Relaxed structures from a DFT study of SiI adsorbed on Mo/Si-terminated tetragonal MoSi2(110)

They can include metastable forms and reference structures, such as a clean host or a free molecule. Learned potentials proposed many of the starting structures, and made any amorphous part.

A slab (IMo28Si57), relaxed in rev-vdW-DF2 with the first 42 atoms held:
86
Lattice="12.0174 0 0 -6.0044 10.4182 0 0 0 25" pbc="T T F"
Si 10.746 0.245 6
Mo 8.155 0.744 6
Si 5.564 1.243 6
Si 3.021 1.733 6
Mo 0.43 2.232 6
Si 9.857 2.732 6
Si 7.314 3.222 6
Mo 4.723 3.721 6
Si 2.132 4.22 6
Si -0.411 4.71 6
Mo -3.002 5.209 6
Si 6.424 5.708 6
Si 3.881 6.198 6
Mo 1.29 6.697 6
Si -1.301 7.197 6
Si -3.844 7.686 6
Mo 5.583 8.186 6
Si 2.992 8.685 6
Si 0.449 9.175 6
Mo -2.142 9.674 6
Si -4.733 10.173 6
Mo 0 0 8.274
Si 9.426 0.499 8.274
Si 6.884 0.989 8.274
Mo 4.293 1.488 8.274
Si 1.702 1.988 8.274
Si -0.841 2.477 8.274
Mo 8.585 2.977 8.274
Si 5.994 3.476 8.274
Si 3.451 3.966 8.274
Mo 0.86 4.465 8.274
Si -1.731 4.964 8.274
Si 7.744 5.454 8.274
Mo 5.153 5.953 8.274
Si 2.562 6.452 8.274
Si 0.019 6.942 8.274
Mo -2.572 7.441 8.274
Si 6.854 7.941 8.274
Si 4.312 8.431 8.274
Mo 1.721 8.93 8.274
Si -0.871 9.429 8.274
Si -3.413 9.919 8.274
Si 10.737 0.255 10.546
Mo 8.146 0.73 10.495
Mo 0.431 2.249 10.496
Si 9.86 2.723 10.549
Mo 4.729 3.728 10.525
Mo -2.999 5.208 10.539
Mo 1.285 6.698 10.505
Mo -2.147 9.675 10.518
Si 5.56 1.235 10.56
Si 3.017 1.742 10.557
Si 7.306 3.206 10.56
Si 2.134 4.229 10.555
Si -0.416 4.718 10.573
Si 6.439 5.71 10.605
Si 3.886 6.196 10.611
Si -1.302 7.196 10.576
Si -3.851 7.688 10.607
Mo 5.585 8.176 10.55
Si 2.991 8.671 10.565
Si 0.441 9.172 10.559
Si -4.734 10.188 10.559
Mo -0.032 0.071 12.694
Mo 4.284 1.486 12.707
Mo 8.598 2.91 12.694
Mo 0.874 4.482 12.712
Mo 1.71 8.909 12.706
Si 9.401 0.468 12.784
Si 6.898 0.969 12.798
Si 1.673 1.996 12.792
Si -0.825 2.525 12.791
Si 3.466 3.972 12.791
Si 7.764 5.26 12.842
Mo 5.153 5.922 12.845
Si 0.018 6.952 12.804
Mo -2.598 7.464 12.768
Si 4.298 8.476 12.831
Si -0.901 9.41 12.813
Si -3.405 9.955 12.828
Si 5.972 3.411 12.85
Si -1.737 4.928 12.864
Si 2.538 6.438 12.899
Si 6.8 8.155 12.896
Si 7.42 6.722 14.57
I 3.983 6.056 15.494
